Calculated properties

Si: silicon with 3 B added and 4 Si removed, in charge state −2, structure 8db2bb / PBEsol / ΔE vs. initial structure -0.13 eV
C: diamond with 1 B and 1 S added, and 4 C removed, structure 20b916 / PBEsol / ΔE vs. initial structure 0.38 eV
MoS2: monolayer MoS2 with 1 Mo and 2 S removed, structure 6a38ce / DFT-r2SCAN / ΔE vs. initial structure -0.44 eV
GaN: the GaN(10−10) surface with 1 Mg and 1 O added, structure 788b47 / PBEsol / ΔE vs. initial structure -0.27 eV
HfO2: the (−111) surface of monoclinic HfO2 with 2 Cl, 2 F and 2 H added, structure b3480a / PBEsol / ΔE vs. initial structure -3.07 eV
In2O3: In2O3 with 2 Ga, 1 O and 1 Si added, and 3 In removed, in charge state −1, structure 09622a / PBEsol / ΔE vs. initial structure 0.27 eV
Cu: the Cu(111) surface with 1 Cl, 2 O and 1 H added, structure adae8d / PBEsol / ΔE vs. initial structure -0.84 eV
ZrO2: monoclinic ZrO2 with 2 N and 3 H added, in charge state +1, structure e28dae / DFT-r2SCAN / ΔE vs. initial structure 0.23 eV
GaAs: the GaAs(110) surface with 1 O, 1 S and 2 H added, structure cdd21f / DFT-r2SCAN / ΔE vs. initial structure -1.75 eV
Ge: germanium with 1 B, 1 Sn and 2 H added, and 3 Ge removed, in charge state −1, structure 2cacdc / DFT-r2SCAN / ΔE vs. initial structure -1.89 eV
WS2: monolayer WS2 with 1 Au, 1 P and 1 W added, and 2 S removed, structure eac6c5 / PBEsol / ΔE vs. initial structure -5.68 eV
TiN: the TiN(001) surface with 3 Al added and 1 N removed, structure dfc52c / PBEsol / ΔE vs. initial structure 0.40 eV